Computed values

Crystal  Symmetry  Case  Functional  Remark  Result
TiN-on-TiN(100) thermal ALD (N/Ti-terminated starting surface, TiI₄ pulse, then NH₃ pulse, then H₂ pulse)  -  doses: 10 Pa for 2 s then 100 Pa for 10 s then 100 Pa for 10 s, with 5 s purges  a mean-field microkinetic model on r2SCAN+rVV10//rev-vdW-DF2 (worse than guessing on published processes)  this model missed its lab check; the model lacks some of a nitride's states, so a lack of growth may be false; no growth of TiN; that may be false, as this functional puts deposition too far uphill  net N deposition per ALD cycle at 100 °C 0.00 atoms/nm²; net Ti deposition per ALD cycle at 100 °C 0.00 atoms/nm²; net N deposition per ALD cycle at 200 °C 0.00 atoms/nm²; net Ti deposition per ALD cycle at 200 °C 0.00 atoms/nm²; net N deposition per ALD cycle at 300 °C 0.00 atoms/nm²; net Ti deposition per ALD cycle at 300 °C 0.00 atoms/nm²
bilayer of GaSe-type Ga2SSe (S-Ga-Ga-Se from the bottom) on ZrS2 in AbC BccB stacking  -  site order bottom to top, uppercase = anion, coherently strained layers  LDA  not checked against measurements  energy of the valence band top measured from the vacuum level above -5.970 eV; CBM energy referenced to the top-surface vacuum level -5.296 eV
bare rutile TiO2(110)  -  ordered monolayer of the phosphonic acid C12H11O3P (R-PO(OH)2 → RPO3H* + H*, R = biphenyl-4-yl, H* on a surface anion), 3.49 molecules per nm², 2 per cell  BEEF-vdW on rev-vdW-DF2 geometries  not checked against measurements; sensitive to the slab's thickness; protons moved, so the layer isn't quite the equation's product  ΔE_rxn per molecule (vs uncoated surface + gas, negative if favourable) -2.23 eV
W_Ga near the a-Al₂O₃/a-InGaZnO₄ interface  -  0.6 Å from interface 2 in a-InGaZnO₄, coordinated by 5 O  HISS  one site in one model; one charge is only metastable; the glass itself may hold the carrier; not converged with the cell's size; an unsure charge correction  thermodynamic charge-state transition energy (+2/0) measured from the valence band top of amorphous InGaZnO₄ 3.86 eV
non-crystalline Al₂O₃ with 7.2 F atoms per square nanometre  -  ligand transfer F* + HI → I* + HF, which hands I to a top Al atom (originally bonded to 2 O and 2 F), 1.11 nm² supercell  HSE06-D3(BJ)//r2SCAN+rVV10  r2SCAN+rVV10 missed its lab check on barriers; a lower path may exist; one patch of a glass that a learned potential made; the barrier may be largely the molecule's release from another site; the surface is metastable, as it has a lower form  activation barrier relative to the adsorbed state 0.90 eV; transition-state energy relative to the separated reactants 0.24 eV; ETS − E_products(ads) 0.25 eV; overall activation energy with desorption included, taken as the largest climb from any state to a later one 0.90 eV
amorphous MgSiO3  -  reaction Si-O + HBr → Si-Br + H-O of one molecule with one Si-O bond, at one 1.64 Å bond picked for a low transition state, with the attacked Si bonded to 4 O, and the leaving O to 1 Si and 2 Mg at angles of 116° and 134° to the bond  PBE0-D3(BJ) on r2SCAN+rVV10 geometries  barely checked against measurements; a learned potential made the glass; other bonds change too; probably about 0.2 eV too low, to judge by coupled cluster on molecules; the search is unsure in glasses with a metal; the highest of 2 saddles; includes the molecule's move from another atom, where it may react more easily; next to no barrier is left with zero-point energy; a higher saddle may lie on the way  activation energy Ea from the lowest-energy pre-reaction state at the bond 0.04 eV
isolated Mn atom on a single WS₂ layer  -  -  r2SCAN+rVV10  functionals disagree on its spin  shortest distance to an S atom at the most stable adsorption site 2.49 Å; perpendicular height over the clean surface's highest atom, in the most favorable site 1.73 Å; Bader partial charge at the energetically preferred site 0.66 e; Hirshfeld spin moment (absolute value) of the adsorbed atom at its global-minimum adsorption site 5.09 μ_B
Na₂Si₂O₅ (amorphous)  -  one N2 molecule, at the bottleneck in one periodic cell, closest contact 2.34 Å between N of the gas and Na of the glass, opening centred 0.74 Å from the nearest atom of the undisturbed structure  PBE0-D3(BJ) on r2SCAN+rVV10 geometries  not checked against measurements; a learned potential made the glass; bonds of the glass change; what the saddle joins is unconfirmed; the barrier is only a lower bound for its path; one of the path's saddles is unconfirmed, so the barrier may be too low; a lower path may be missing  activation energy of permeability (peak of the lowest-barrier path across the glass, gas-phase reference) 1.29 eV; bottleneck energy of the easiest diffusion path through the glass, relative to the most stable site 1.32 eV
amorphous Ga-Zn oxide (Ga:Zn = 5:1)  -  O atom (bonded to 2 Ga and 1 Zn; to 3 Ga and 1 Zn without the defect; 3.12 Å from the defect) at interstitial H (charge +1; as a hydroxyl; nearest metals Ga at 2.4 Å, Ga at 2.5 Å, Ga at 2.7 Å, Ga at 3.1 Å and Ga at 3.4 Å)  r2SCAN  not checked against measurements; a learned potential made the glass; includes a lasting rearrangement of the glass; without the cell's charged background, about 0.2 eV higher per unit of positive charge; with the core hole its sign may differ  initial-state O 1s core-level binding energy shift relative to the O average in the defect-free film -0.11 eV; O 1s binding energy shift in the initial-state approximation, relative to the same atom without the defect -0.01 eV
gaseous Cr(CO)5(CNMe)  -  name: pentacarbonyl(methyl isocyanide)chromium  binary-encounter-Bethe (BEB) theory on G0W0 levels//ωB97X-D3(BJ)  not checked against measurements  maximum total EI cross section 26.5 Å²; incident electron energy at maximum ionization cross section 89 eV
Y_Mo–V_Se complex in free-standing monolayer 2H-MoSe₂  -  -  HSE06  such sites, shapes and spins missed their lab check  Y–Se bond length to the nearest neighbor (q = -2) 2.70 Å; QB(Y) at q = -2 1.72 e
TiSi  Pnma  Hf migration by the vacancy mechanism, on Ti's site, paired with a vacancy of Ti, axes b < c < a, rich limits set by the pure elements or spontaneous vacancies, ignoring other compounds  r2SCAN  this method missed its lab check; diffusion in real samples may be far faster  Ti-rich activation energy for diffusion via equilibrium vacancies 6.88 eV; Si-rich activation energy for diffusion via equilibrium vacancies 5.27 eV